Simulation summary

formula & symmetry & system & theory & result \\
\hline
Ta₄CoCuAl₄ & Amm2 & - & PBEsol+DMFT & maximum long-time d-shell magnetic moment in the paramagnetic phase 0.501 μ_B; largest instantaneous d-shell magnetic moment 1.454 μ_B; quasiparticle mass renormalization 1.347 \\
VMo2 & I4/mmm & - & PBEsol+DMFT & maximum long-time d-shell magnetic moment in the paramagnetic phase 0.107 μ_B; largest instantaneous d-shell magnetic moment 1.814 μ_B; quasiparticle mass renormalization 1.153 \\
Hf₂ZrRh & P4/mmm & -1.6% [110] uniaxial strain & PBEsol+DMFT & maximum long-time d-shell magnetic moment in the paramagnetic phase 0.073 μ_B; largest instantaneous d-shell magnetic moment 1.231 μ_B; quasiparticle mass renormalization 1.026 \\
WPt₂Ni & I4̄m2 & - & PBEsol+DMFT & maximum long-time d-shell magnetic moment in the paramagnetic phase 0.068 μ_B; largest instantaneous d-shell magnetic moment 1.038 μ_B; quasiparticle mass renormalization 1.106 \\
Ru₇Pd & Im3̄m & - & PBEsol+DMFT & maximum long-time d-shell magnetic moment in the paramagnetic phase 0.582 μ_B; largest instantaneous d-shell magnetic moment 1.682 μ_B; quasiparticle mass renormalization 1.602 \\
FeB-type titanium monosilicide & Pnma & - & PBEsol+DMFT & maximum long-time d-shell magnetic moment in the paramagnetic phase 0.034 μ_B; largest instantaneous d-shell magnetic moment 1.639 μ_B; quasiparticle mass renormalization 1.139 \\
NbCoNiAl & F4̄3m & P = 4.5 GPa & PBEsol+DMFT & maximum long-time d-shell magnetic moment in the paramagnetic phase 0.442 μ_B; largest instantaneous d-shell magnetic moment 1.718 μ_B; quasiparticle mass renormalization 1.528 \\
MnCoP₄ & P2/m & - & PBEsol+DMFT & maximum long-time d-shell magnetic moment in the paramagnetic phase 0.578 μ_B; largest instantaneous d-shell magnetic moment 1.862 μ_B; quasiparticle mass renormalization 1.728 \\
Ti₂W & I4/mmm & - & PBEsol+DMFT & maximum long-time d-shell magnetic moment in the paramagnetic phase 0.195 μ_B; largest instantaneous d-shell magnetic moment 1.631 μ_B; quasiparticle mass renormalization 1.154 \\
WRuCoNi & Pmmm & (001) in-plane biaxial strain of +3%, no out-of-plane cell relaxation & PBEsol+DMFT & maximum long-time d-shell magnetic moment in the paramagnetic phase 0.481 μ_B; largest instantaneous d-shell magnetic moment 1.540 μ_B; quasiparticle mass renormalization 1.633 \\
MnO (manganese(II) oxide) & P6₃mc & lattice fixed to that of CdO & PBEsol+DMFT & maximum long-time d-shell magnetic moment in the paramagnetic phase 4.882 μ_B; largest instantaneous d-shell magnetic moment 4.894 μ_B \\
MnFeAl₂ & P4/mmm & - & PBEsol+DMFT & maximum long-time d-shell magnetic moment in the paramagnetic phase 2.251 μ_B; largest instantaneous d-shell magnetic moment 2.743 μ_B \\
Cu3Au-type VPt₃ & - & -3% [001] uniaxial strain & PBEsol+DMFT & maximum long-time d-shell magnetic moment in the paramagnetic phase 1.337 μ_B; largest instantaneous d-shell magnetic moment 2.205 μ_B; quasiparticle mass renormalization 2.063 \\
Ti3In & P4/mmm & - & PBEsol+DMFT & maximum long-time d-shell magnetic moment in the paramagnetic phase 0.432 μ_B; largest instantaneous d-shell magnetic moment 1.704 μ_B; quasiparticle mass renormalization 1.313 \\
Ta₂NbMoP₄ & P3m1 & - & PBEsol+DMFT & maximum long-time d-shell magnetic moment in the paramagnetic phase 0.099 μ_B; largest instantaneous d-shell magnetic moment 1.739 μ_B; quasiparticle mass renormalization 1.063 \\
CsRhS₂ & R3̄m & - & PBEsol+DMFT & maximum long-time d-shell magnetic moment in the paramagnetic phase 0.021 μ_B; largest instantaneous d-shell magnetic moment 1.171 μ_B \\